First-principles data

crystal & symmetry & case & theory & remark & result \\
\hline
reaction Hf(HN(CH3)2)(N(CH3)2)2N* → Hf(N(CH3)2)2N* + HN(CH3)2* on Hf/N-terminated HfN(100) & - & - & rev-vdW-DF2 & this method puts whole depositions too far uphill & reaction energy relative to isolated adsorbed species, without coadsorbate interactions 0.12 eV \\
AlAs (aluminum arsenide) & - & Cr-for-Al substitution ($\mathrm{Cr_{Al}}$), 1 × 10^20 defects per cm^3, each with charge -1 and 4 unpaired electrons, no phonon scattering by free carriers & PBEsol (partly with r2SCAN force constants) + T-matrix and Boltzmann transport & the same calculation in r2SCAN missed its lab check on dopants that give free carriers; the defect's scattering is probably a little low; leaves out scattering by the defect's spin or reorientation; from a small supercell, whose images affect the defect strongly; sensitive to a small gap between the defect's levels & mean phonon-defect scattering rate τ⁻¹ at 0.5 THz from the force-constant perturbation V$_K$ alone 0.39 ns⁻¹; mean phonon-defect scattering rate τ⁻¹ at 1 THz from the force-constant perturbation V$_K$ alone 15 ns⁻¹; mean phonon-defect scattering rate τ⁻¹ at 1.5 THz from the force-constant perturbation V$_K$ alone 170 ns⁻¹; mean phonon-defect scattering rate τ⁻¹ at 2 THz from the force-constant perturbation V$_K$ alone 160 ns⁻¹; mean phonon-defect scattering rate τ⁻¹ at 3 THz from the force-constant perturbation V$_K$ alone 68 ns⁻¹; mean phonon-defect scattering rate τ⁻¹ at 4 THz from the force-constant perturbation V$_K$ alone 58 ns⁻¹ \\
Al(CH3) adsorbed on Al/Rh-terminated RhAl(110) precovered with 15.8 Al per nm² & - & 1.01 nm² cell & optB88-vdW//rev-vdW-DF2 & the same calculation in rev-vdW-DF2 missed its lab check on clean surfaces; the surface itself rearranges & formation energy relative to Al(s), CH$_4$(g) and H$_2$(g) 0.18 eV; adsorption energy difference from the bare surface (positive if weaker) 1.21 eV \\
Cl_O in amorphous In-Ga-Zn-O (In:Ga:Zn = 1:3:2) & - & O site with d(O–Ga) = 1.82 Å and d(O–Zn) = 1.99, 2.00, 2.02 Å in the defect-free cell & DD-PBE0 & a learned potential made the glass; not checked against measurements; one site in one model; one of its charges may have a lower form; includes a lasting rearrangement of the glass & transition level ε(1+/1−) measured down from the CBM 0.17 eV \\
bare InP(110) & - & S atom (bonded to 2 H, and to In of the surface) of intact adsorbed H2S, coverage 0.68 per nm² & PBEsol ΔSCF on r2SCAN+rVV10 geometries & its lab check passed, but had no case like this & S 2p3/2 core-level binding energy (CLBE, from the surface's pre-adsorption vacuum level, aligned to one measured peak) 168.29 eV \\
GaN (gallium nitride) & - & Si–Mn complex ($\mathrm{Si_{Ga}}$–$\mathrm{Mn_{Ga}}$), global-minimum configuration found for each charge state & r2SCAN & not checked against measurements & relaxation volume ΔV$_{rel}$ of the +1 charge state, Fermi energy at the valence band edge -3.5 Å^3; relaxation volume at charge +1, Fermi level at the bottom of the conduction band 2.2 Å^3; rate of change of the formation energy with equibiaxial tensile strain in (001), charge +1, Fermi level at the top of the valence band 18 meV/%; strain derivative of the defect formation energy for uniaxial stress along [100] (tensile strain positive), charge state +1, E$_F$ at the VBM, minimum over defect orientations -20 meV/%; max. dE_f/dε over orientations (uniaxial stress ∥ [100], tensile ε > 0, q = +1, E$_F$ = E$_{VBM}$) 19 meV/% \\
α-quartz SiO2(10-10) with 7.6 vicinal silanols per nm² & - & C atom (in C5H16NSi, which has no bond to the surface; bonded to 3 H and Si; C-Si 1.86 Å) of reacted SiMe3(NMe2) (turned into C5H16NSi (with H from the slab, with no bond to the surface)), coverage 0.76 per nm² & PBEsol ΔSCF on r2SCAN+rVV10 geometries & not checked against measurements; other products may be lower & C 1s core-electron binding energy (CEBE) relative to that of C with 3 H and one Si as bonded neighbours in the free Me3SiNMe2 molecule 1.24 eV \\
amorphous In2O3 & - & reaction In-O + CH3OH → In-OCH3 + H-O of one molecule with one In-O bond, at one 2.19 Å bond picked as typical, with the attacked In bonded to 6 O, and the leaving O to 4 In at angles of 97°, 98° and 99° to the bond, before the molecule comes & r2SCAN+rVV10 & a learned potential made the glass & net Bader charge of the indium atom under attack 1.93 e; q$_{Bader}$(leaving O) -1.27 e \\
luzonite-type Ga$_{0.75}$Al$_{0.25}$As & - & Na-for-Ga substitution ($\mathrm{Na_{Ga}}$), chemically ordered alloy & G0W0 from r2SCAN + r2SCAN relaxation energies & not converged with the cell's size; not checked against measurements & transition level ε(1−/2−) measured from the VBM 0.69 eV \\
AlMe2(OiPr) adsorbed on bare monoclinic HfO2(001) & - & coverage 0.95 per nm², reacted: split into AlC4H10O (on Hf and O) and CH3 (on Hf), 1 Al-C bond opened & HSE06-D3//r2SCAN+rVV10 & not checked against measurements; counts from the monomer, though the vapour can be largely dimers; the surface is metastable, as it has a lower form; other products may be lower & energy change on reactive adsorption of the gas-phase molecule (negative if exothermic) -4.81 eV \\
α-Al2O3 & R-3c & Hf on Al's site next to N on O's site, in its lowest form at each charge & DD-r2SCAN & not checked against measurements & relaxation volume ΔV$_{rel}$ of the -1 charge state, Fermi energy at the valence band edge 14.5 Å^3; relaxation volume at charge -1, Fermi level at the bottom of the conduction band 6.4 Å^3 \\
surface reaction Ti(C$_6$H$_6$)$_2$* → Ti(C$_6$H$_6$)* + C$_6$H$_6$* on C54 TiSi$_2$(131) (Si/Ti termination, a < b < c setting) & - & - & rev-vdW-DF2 & the saddle is mainly another motion than the bond's breaking & titanium-carbon distance in the activated complex (bond being broken) 2.32 Å; imaginary frequency of the transition state (magnitude, rigid slab) 147 cm-1; net QTAIM charge on the adsorbate in the transition state 0.02 e; change in forward activation energy on including zero-point energy -0.05 eV \\
the gas-phase addition MoOCl4 + H2S → Mo(OH)(SH)Cl4 & - & - & transition-state theory with Eckart tunneling on PBE0-D3(BJ)//ωB97X-D3(BJ) & not checked against measurements; may be far slower at low pressure & log₁₀[k$_∞$(100 °C)/(cm³ molec⁻¹ s⁻¹)] -29.2; log₁₀[k$_∞$(200 °C)/(cm³ molec⁻¹ s⁻¹)] -25.9; log₁₀[k$_∞$(300 °C)/(cm³ molec⁻¹ s⁻¹)] -23.7; log₁₀[k$_∞$(400 °C)/(cm³ molec⁻¹ s⁻¹)] -22.2 \\
Al7BN8 & Cm & K on B's site, an ordered alloy & r2SCAN with HSE06 band edges + a polaron self-interaction correction & not converged with the cell's size; such peaks were too low in GaN & vertical emission energy for radiative electron capture by the -1 state 2.54 eV \\
ordered In$_{0.5}$Ga$_{0.5}$As & - & arsenic recoil atom, single 11.9 eV PKA trajectory in CuAu-ordered zinc blende, 144-atom cell, T = 0 K, struck atom bonded to 2 Ga and 2 In, kick [0.53 -1 -0.79] at 57° from the nearest bond, line passing 1.5 Å from the In atom 4.7 Å ahead & r2SCAN & not checked against measurements & maximum potential energy along the trajectory relative to the perfect crystal 9.60 eV \\
bare Si(100), with buckled dimers (p(2×2)) & - & C atom (bonded to 2 H, N and C; one of 6 alike) of intact adsorbed Ta(NtBu)(NEt2)3, coverage 0.42 per nm² & PBEsol ΔSCF on r2SCAN+rVV10 geometries & not checked against measurements; at best metastable, as a reacted form is lower & core-level C 1s binding-energy shift (relative to C bonded to 2 H, N and C in gaseous Ta(NtBu)(NEt2)3, a mean over 6 such atoms) -0.34 eV \\
Si2N2O & Cmc21 & Al on Si's site next to F on O's site, charge -1, spin 1/2, about C1 symmetry, nucleus: Al with 3 N at 1.83 to 1.87 Å and 1 F at 1.84 Å, part of the defect, 2.86 Å from the atom with the most spin & DD-PBE0 on HSE06 geometries & this charge is never the stable one; the isotropic part lacks core polarization & a$_{iso}$(²⁷Al) 56.0 MHz; ²⁷Al anisotropic hyperfine constant b (A∥ = a + 2b) 7.95 MHz \\
first transition state in the aqueous cleavage of the Si-N bond of Si(CH3)(OH)2-NHSiH3 (a cluster model of SiCN) by F⁻ with NH4⁺ & - & 3 further explicit waters, etchant at 1 mol/L, its parts already together, associative path; at this point: Si-F forms & B3LYP-D4/C-PCM & - & interatomic distance r(Si-N) for the bond to the departing group 1.720 Å; unsigned wavenumber of the imaginary mode 119 cm-1; interatomic distance r(Si-F) for the developing bond 2.327 Å; attack angle relative to the bond to the leaving group 77 degrees \\
an O vacancy with added N near the interface of amorphous Al2O3 on amorphous InGa3Zn2O8 & - & 0.8 Å into the amorphous InGa3Zn2O8 from interface 2 & HSE06 & one site in one model; a lower structure may be missing; the passivant doesn't stay bonded at the defect; includes a wider rearrangement of the stack; an unsure charge correction; not checked against measurements & energy released on binding a free N atom, with the Fermi level at the valence-band maximum of amorphous InGa$_3$Zn$_2$O$_8$ 7.71 eV; energy gain on capture of a free N atom (positive if bound), Fermi level at the centre of the a-InGa$_3$Zn$_2$O$_8$ gap 3.42 eV \\
one Hf atom on free-standing monolayer 1T-TiS2 with two S vacancies, one in each face and as close as they can be & - & where it lands & r2SCAN+rVV10 & - & net atomic charge of Hf from Bader analysis 1.43 e; shortest Hf–S interatomic distance 2.41 Å; shortest Hf–Ti interatomic distance 2.83 Å \\
uncovered (0001) face of ruthenium & - & band of the C-H stretch of CH3 bonded to N (the lower in wavenumber of 2 such; 2 modes per cell) at the reacting site before the step SiMe3* → SiMe2* + Me* (earlier: SiMe3(NMe2) dissociates at its bond to NMe2), slab model with a cell area of 1.0 nm² & rev-vdW-DF2 & - & avg. bond length (stretching bonds) 1.118 Å \\
the aqueous cleavage of the Si-O bond of SiF3-OSiH3 (a cluster model of SiO2) by OH⁻ & - & no further explicit waters, etchant at 1 mol/L, associative path & r2SCAN-D4/SMD//B3LYP-D4 & this method missed its lab check; no saddle was found, so a constrained structure stands in for it; with so few waters the separated reactants lie too high, so the etchant seems too reactive & first transition-state free energy referenced to the reactants at infinite separation (silicon–oxygen bond formation, 25 °C) 14.8 kJ mol⁻¹ \\
the gas-phase dissociation PMe2(tBu) → PMe(tBu) + CH3 & - & - & CCSD(T)//ωB97X-D3(BJ) & not checked against measurements & bond dissociation energy at 0 K 3.11 eV \\
amorphous In-Ga-Zn-O (In:Ga:Zn = 2:3:1) & - & O atom (bonded to 1 In, 2 Ga and 1 Zn; 2.76 Å from the defect) at an O vacancy holding two H (charge +2; as one H on metal and a hydroxyl; the missing O was bonded to 2 In and 1 Ga; nearest metals Ga at 1.8 Å, In at 2.1 Å, In at 2.5 Å, Ga at 2.9 Å and Zn at 3.1 Å) & LAK on r2SCAN geometries & such values missed their lab check; a learned potential made the glass & oxygen-17 quadrupolar coupling C_Q 2.97 MHz \\